orthorhombic BaSi3O7 (Ama2), H_i center | the study of a defect (r²SCAN, against HSE06's band edges) | defect formation energy at mid-gap under the most favorable growth conditions 0.86 eV
UO3 (Pm-3m), Sb on U's site | the study of a defect (r²SCAN, against HSE06's band edges) | defect formation energy at mid-gap under the most favorable growth conditions 1.24 eV
monoclinic Al2Te2Se (Cc), Zn_Al center | the study of a defect (r²SCAN+rVV10, against HSE06's band edges, with one trapped carrier's self-interaction removed) | defect formation energy at mid-gap under the most favorable growth conditions 0.34 eV
monoclinic BaNd2Ir2H12Te (P21/m), Ca_Nd center | the study of a defect (r²SCAN, against HSE06's band edges) | defect formation energy at mid-gap under the most favorable growth conditions 0.94 eV
Cu15TaNb4S20 (R3m), Zr on Nb's site | the study of a defect (r²SCAN, against HSE06's band edges) | defect formation energy at mid-gap under the most favorable growth conditions 0.67 eV
Ag2BiCl2F3 (P-1), Pb on Bi's site | the study of a defect (r²SCAN, against HSE06's band edges, with one trapped carrier's self-interaction removed) | defect formation energy at mid-gap under the most favorable growth conditions -0.26 eV
rhombohedral TlNdS2 (R-3m), P_S center | the study of a defect (r²SCAN+rVV10, against HSE06's band edges) | defect formation energy at mid-gap under the most favorable growth conditions 0.74 eV
Ba2AcZr3AsO8 (Pmma), interstitial H | the study of a defect (r²SCAN, against HSE06's band edges) | defect formation energy at mid-gap under the most favorable growth conditions 1.16 eV